DFT results

Crystal & Symmetry & Functional & Result \\
\hline
Sc5Pd4Cu & P4/mmm & r2SCAN meta-GGA & unscreened free-carrier plasma energy ħω_p 5.71 eV; minimum Drude plasma frequency over polarization directions 4.64 eV; lowest plasmon frequency 10.95 eV; quasi-static Q_LSPR (−ε_1/ε_2) at 633 nm 0.86; fraction of incident sunlight absorbed by an opaque specimen 37 %; luminous transmittance T_lum for a 10 nm thin film 58 % \\
Ca4RuGa & C2/c & r2SCAN meta-GGA & distance between nearest ruthenium atoms 2.68 Å; Ca–Ru nearest-neighbor distance 2.97 Å; Ca–Ga nearest-neighbor distance 3.17 Å \\
BaMg2Ga2 & I4/mmm & r2SCAN meta-GGA & real dielectric function ε_1(633 nm) -5.1; imaginary permittivity ε″ at 633 nm 18 \\
Ba6Bi3O & Cmc21 & r²SCAN+rVV10 & volume 45 Å³ per atom \\
La2IrPtIn4 & Amm2 & r2SCAN meta-GGA & La 5d partial density of states at the Fermi level per eV per La atom 0.88; La 4f partial density of states at the Fermi level per eV per La atom 0.080; Ir 5d partial density of states at the Fermi level per eV per Ir atom 0.35; Pt 5d partial density of states at the Fermi level per eV per Pt atom 0.15; In 5s partial density of states at the Fermi level per eV per In atom 0.065; In 5p partial density of states at the Fermi level per eV per In atom 0.43 \\
C11H18N4O5SZn & P-1 & r²SCAN+rVV10 & energy offset between the first and second valence bands 0.05 eV \\
GaV2Cl6 & C2/m & r²SCAN+U+rVV10 shifted to the HSE06 gap & refractive index n for 589 nm light polarised at 6° to the c axis 2.37; refractive index at 589 nm nearly normal to the bc plane 2.27; n_b(589 nm) 3.40 \\
YMg3Pd12 & P4/mmm & r2SCAN meta-GGA & volume 16 Å³ per atom \\